DFT results

RPBE on r2SCAN geometries predicts that dissolved Zn in WC [P-6m2] (rich limits set by the pure elements or spontaneous vacancies, ignoring other compounds) (remark: not checked against measurements) has a Q_int (equilibrium, W-rich, from the most stable site) of 5.60 eV and a Q_int (equilibrium, C-rich, from the most stable site) of 6.01 eV.